Au<sub>8</sub>AgZn<sub>6</sub>, (0001)-oriented film, thickness ≈ 11 Å, indices referred to the ordered cell, Ni substituted for the outermost Au
functional: HSE
remark: doubtful: the k-mesh, or the interpolation on it, may be too coarse
work function Φ: 4.44 eV